DFT results

## CdMgTe₂ (110) in Pmc2₁, 7.9 Å film
HSE results
calculated minimum direct energy gap: 2.718 eV